| crystal | symmetry | case | functional | remark | result |
|---|---|---|---|---|---|
| LaLi6Sc | R-3m, No. 166 | - | LAK | - | electronic density of states near the Fermi level (within about 0.2 eV) 1.086 states/eV per atom |
| rutile niobium dioxide | P4_2/mnm, No. 136 | under 4 GPa | DFT-PBE | - | electronic density of states near the Fermi level (within about 0.2 eV) 0.523 states/eV per atom |
| MnPtGe | P4_2/mmc, No. 131 | - | revTPSS | - | electronic density of states near the Fermi level (within about 0.2 eV) 0.445 states/eV per atom; degree of spin polarisation around EF -5.98 %; max. atomic spin moment ms 3.968 μB |
| Li2RhAl | F-43m | +1.2% uniaxial strain along [110] | vdW-DF | - | electronic density of states near the Fermi level (within about 0.2 eV) 0.350 states/eV per atom; avg. Fermi velocity vF 7.455 10⁵ m/s; energy relative to the unstrained structure 0.755 meV atom⁻¹; uniaxial stress (tension positive) 1.292 GPa |
| purple gold (AuAl2) | - | - | PBE+D3(BJ) | - | electronic density of states near the Fermi level (within about 0.2 eV) 0.301 states/eV per atom; avg. Fermi velocity vF 10.95 10⁵ m/s |
| Hf2WSiC4 | P3m1, No. 156 | under 4 GPa | DFT-PBE | - | electronic density of states near the Fermi level (within about 0.2 eV) 0.408 states/eV per atom |
| ScIrAs | P-62m, No. 189 | - | DFT (LDA) | - | electronic density of states near the Fermi level (within about 0.2 eV) 0.582 states/eV per atom |
| Hf2CN | C2/m, No. 12 | fixed Nb2CN cell | TPSS | - | electronic density of states near the Fermi level (within about 0.2 eV) 0.209 states/eV per atom |
| ThGeSe | I4/mmm | - | DFT-PBEsol | doubtful | electronic density of states near the Fermi level (within about 0.2 eV) 0.194 states/eV per atom |
| Sn3C2Ge | I-4m2 | - | DFT (LDA) | - | electronic density of states near the Fermi level (within about 0.2 eV) 0.319 states/eV per atom |
| Mn2ZnCoGe2 | P-6m2, No. 187 | - | DFT (LDA) | - | electronic density of states near the Fermi level (within about 0.2 eV) 0.653 states/eV per atom; degree of spin polarisation around EF -2.06 %; max. atomic spin moment ms 2.317 μB |
| HfSiCSn | Pmm2, No. 25 | - | vdW-DF-cx | - | electronic density of states near the Fermi level (within about 0.2 eV) 0.721 states/eV per atom; avg. Fermi velocity vF 3.397 10⁵ m/s |
| HfIn3N4 | Pm-3m, No. 221 | - | DFT-PBEsol | - | electronic density of states near the Fermi level (within about 0.2 eV) 0.266 states/eV per atom |
| MoReS4 | P-6m2 | - | DFT-PBE | - | electronic density of states near the Fermi level (within about 0.2 eV) 0.564 states/eV per atom |
| SnWS2Se2 | P2/m, No. 10 | - | r²SCAN+rVV10 | - | electronic density of states near the Fermi level (within about 0.2 eV) 0.353 states/eV per atom |
| InSbPAs | Pmm2, No. 25 | - | DFT-PBE | - | electronic density of states near the Fermi level (within about 0.2 eV) 0.195 states/eV per atom |
| PtAl4 | C2/m, No. 12 | under 10 GPa | WC | - | electronic density of states near the Fermi level (within about 0.2 eV) 0.302 states/eV per atom |
| AlB2-type holmium diboride | - | - | DFT-PBEsol | doubtful | electronic density of states near the Fermi level (within about 0.2 eV) 1.232 states/eV per atom; degree of spin polarisation around EF -69.62 % |
| InGa2AlSe6 | R3 | +1.6% biaxial strain in the (0001) plane | DFT-r2SCAN | doubtful | electronic density of states near the Fermi level (within about 0.2 eV) 0.007 states/eV per atom |
| body-centered cubic tin | - | - | DFT-r2SCAN | - | electronic density of states near the Fermi level (within about 0.2 eV) 0.555 states/eV per atom; avg. Fermi velocity vF 15.51 10⁵ m/s; elastic stiffness c11 42.40 GPa; elastic stiffness c12 58.38 GPa; elastic stiffness c44 17.27 GPa |
| Ag2InSn | P3m1, No. 156 | ε_biax = -2% in the (0001) plane | DFT-PBEsol | doubtful | electronic density of states near the Fermi level (within about 0.2 eV) 0.316 states/eV per atom |
| V2B3 | Cmcm, No. 63 | +1.5% [001]/[010] shear strain | DFT-PBE | - | electronic density of states near the Fermi level (within about 0.2 eV) 0.405 states/eV per atom; energy relative to the unstrained structure 1.463 meV atom⁻¹; shear stress 3.750 GPa |
| Ni2TeSe | P-6m2 | on the lattice of Cu2TeSe | revTPSS | - | electronic density of states near the Fermi level (within about 0.2 eV) 0.763 states/eV per atom; avg. Fermi velocity vF 3.675 10⁵ m/s |
| AgCo2Al6 | P4/mmm, No. 123 | under 4 GPa | DFT-r2SCAN | - | electronic density of states near the Fermi level (within about 0.2 eV) 0.564 states/eV per atom |